First-principles data

One impact of a neutral 25 eV He atom on Cl-terminated Si(100)-(2×1) (one Cl per dimer atom) (incidence normal to the surface, impact site 0.1 Å from the uppermost Si atom, passing 0.75 Å from Cl sitting 1.9 Å above the top and 0.10 Å from Si sitting at the top, target at 0 K, depths relative to the host's topmost atom, positive down) was studied in r²SCAN molecular dynamics (remark: one trajectory, not a mean), where its depth of the impinging particle after 0.4 fs of simulation time equals -4.71 angstrom, its depth of the impinging particle after 2.2 fs of simulation time equals -4.06 angstrom, its depth of the impinging particle after 4.2 fs of simulation time equals -3.41 angstrom, its depth of the impinging particle after 6.3 fs of simulation time equals -2.78 angstrom, its depth of the impinging particle after 9 fs of simulation time equals -2.26 angstrom and its depth of the impinging particle after 11.2 fs of simulation time equals -1.96 angstrom.
One impact of a neutral 25 eV Ar atom on TiN(111), with a full layer of NH in the places of the next N (incident along the normal, on a line that passes 1.44 Å from H 1.0 Å above the top and 1.54 Å from H 1.0 Å above the top, slab at 0 K, depths below the host's highest atom, negative above it) was studied in r²SCAN molecular dynamics (remark: one trajectory, not a mean), where its depth of the impinging particle after 1.2 fs of simulation time equals -3.64 angstrom, its depth of the impinging particle after 7.1 fs of simulation time equals -2.99 angstrom, its depth of the impinging particle after 13 fs of simulation time equals -2.34 angstrom, its depth of the impinging particle after 19 fs of simulation time equals -1.71 angstrom, its depth of the impinging particle after 26.6 fs of simulation time equals -0.99 angstrom and its depth of the impinging particle after 36.8 fs of simulation time equals -0.33 angstrom.
Within r²SCAN molecular dynamics, one impact of a neutral 25 eV Ar atom on initially bare monoclinic HfO2(-111), after adding 10.7 HF per nm² (incident normal to the surface, aimed at a point 0.1 Å from the highest Hf atom, on a line 1.08 Å from F 1.5 Å above the top and 1.79 Å from F 0.9 Å above the top, slab at 0 K, depths below the host's highest atom, with negative values above it) (remark: one trajectory, not a mean) is found to have a depth of the impinging particle after 44 fs of simulation time of -1.83 angstrom, a depth of the impinging particle after 57.5 fs of simulation time of -2.37 angstrom, a depth of the impinging particle after 71 fs of simulation time of -2.92 angstrom and a depth of the impinging particle after 83.6 fs of simulation time of -3.43 angstrom.
Within r²SCAN molecular dynamics, one impact of a neutral 25 eV Ar atom on (2×1)-reconstructed Si<sub>0.5</sub>Ge<sub>0.5</sub>(100) surface with every dimer atom capped by a single H (incidence normal to the surface, impact site 0.1 Å from the uppermost Si atom, passing 0.50 Å from H sitting 1.4 Å above the top and 0.10 Å from Si sitting at the top, target at 0 K, depths relative to the host's topmost atom, positive down) (remark: one trajectory, not a mean) is found to have a depth of the impinging particle after 33.4 fs of simulation time of -1.16 angstrom, a depth of the impinging particle after 67.3 fs of simulation time of -0.69 angstrom, a depth of the impinging particle after 143.3 fs of simulation time of -1.21 angstrom, a depth of the impinging particle after 212.4 fs of simulation time of -1.87 angstrom, a depth of the impinging particle after 329.6 fs of simulation time of -3.20 angstrom and a depth of the impinging particle after 405.4 fs of simulation time of -4.33 angstrom.
Within r²SCAN molecular dynamics, one impact of a neutral 25 eV Ar atom on (101) face of α-cristobalite SiO<sub>2</sub> carrying 2.4 OTMS and 2.4 OH per nm² (normal incidence, aimed 0.1 Å from the highest Si atom, on a line passing 0.87 Å from H 2.2 Å above the top and 1.28 Å from C 1.2 Å above the top, slab at 0 K, depth measured below the host's highest atom, negative above it) (remark: one trajectory, not a mean) is found to have a depth of the impinging particle after 40.6 fs of simulation time of -1.43 angstrom, a depth of the impinging particle after 46.2 fs of simulation time of -1.31 angstrom, a depth of the impinging particle after 96.6 fs of simulation time of -2.15 angstrom, a depth of the impinging particle after 142.1 fs of simulation time of -3.11 angstrom, a depth of the impinging particle after 164.7 fs of simulation time of -3.58 angstrom and a depth of the impinging particle after 210.4 fs of simulation time of -4.55 angstrom.